Formula, Space group, System, Method, Remark, Result
β-Si3N4(0001) surface with 6.0 OH/nm² and 6.0 NH/nm², -, "one impact of a neutral 25 eV Ar atom, incident along the normal, aimed at a point 0.1 Å from the highest Si atom, on a line that passes 0.96 Å from O 1.2 Å above the top and 1.84 Å from H 1.1 Å above the top, slab at 0 K, at the moment of the greatest force on the projectile", r2SCAN molecular dynamics, "one trajectory, not a mean", force acting on the projectile 19.0 eV/Å; r_NN(projectile–O) 1.75 Å; signed depth of the projectile from the uppermost host atom (positive downward) -2.34 Å
amorphous SiO2 with a surface Si-CH3 density of 4.1 nm⁻², -, "C atom (in C5H8O2; bonded to 3 H and C; one of 2 alike) of reacted acetylacetone (enol) (turned into C6H11O2 (with CH3 from the slab, on Si)), θ = 0.69 nm⁻²", HSE06 ΔSCF on r2SCAN+rVV10 geometries, "not checked against measurements; one small patch, and a learned potential made the glass; other products may be lower", "carbon 1s core-level shift relative to C bonded to 3 H and C in acetylacetone vapour, averaged over 2 such atoms -1.24 eV"
c-indium(III) oxide, -, "Cr(In), indium site of point symmetry C2, charge-neutral, total spin moment 3 μ_B per defect", HSE06 (partly with r2SCAN force constants) + T-matrix, not checked against measurements; leaves out scattering by the defect's spin or reorientation, "frequency of the lowest phonon-scattering resonance, sharp or broad, determined from scattering phase shifts 4.7 THz"
hydroxylated β-Ga2O3(010) with 5.8 terminal and 5.8 bridging OH/nm², -, "reaction O-SnMe3* + H2O → O-SnMe2(OH)* + CH4 (co-reactant's ligand exchange; following O-H* + SnMe4 → O-SnMe3* + CH4; the grafted Sn is bonded to one O of the surface), 1.37 nm² supercell", ωB97M-V//r2SCAN+rVV10, r2SCAN+rVV10 missed its lab check on barriers, forward reaction barrier from the adsorbed state 1.53 eV; transition-state energy relative to the separated reactants 0.62 eV; activation energy of the reverse reaction starting from the adsorbed products 1.78 eV
rhombohedral InGaZnO4 (R3m) with Sc substituting for 11.1% of the Zn (1.4×10²¹ dopants per cm³), -, "host crystal with unmixed Ga and Zn layers at its undoped r2SCAN lattice constants, regularly spaced neutral dopants, without spin-orbit effects", r2SCAN, not checked against measurements, free-electron count per dopant 1
tetragonal titania (TiO2), "I41/amd, no. 141", "anatase, (010)[100] shear, remaining stresses relaxed to zero", PBEsol, the same calculation in r2SCAN missed its lab check; in r2SCAN an instability sets in before the peak, ideal shear strength (first maximum of the true stress) 19.9 GPa
"SnSSe on SnSe2 with the Se plane at the interface (Se-Sn-S upward), AbC CbA stacking", -, "atomic planes listed from the bottom, A/B/C for anions, layers strained to share one in-plane unit cell", LDA, not checked against measurements, total energy minus that of the AbC AcB-stacked structure 109.13 meV per unit cell; vertical distance between the nearest atomic planes of adjacent layers 3.743 Å; electrostatic potential jump from the vacuum below to the vacuum above -280.9 mV
"AlN:Zn,Mo (25 and 8.33 cat%, respectively), layered hexagonal structure with the layers fixed flat", -, "relaxed lattice parameters and positions (zero stress), one Al32Zn12Mo4N48 SQS, no configurational averaging", r2SCAN+rVV10, an electronic state is unsure, effective coordination of Al atoms 4.3; mean bond length at Al sites 1.935 Å; effective coordination of Mo atoms 4.1; mean bond length at Mo sites 1.933 Å; effective coordination of Zn atoms 4.5; mean bond length at Zn sites 2.055 Å